First-principles data

| Formula | Space group | Functional | D(E) averaged from about 0.2 eV below to about 0.2 eV above EF [states/eV per atom] |
|---|---|---|---|
| rhombohedral CuGeAsS | R3m, rhombohedral | r2SCAN+SOC | 0.050 |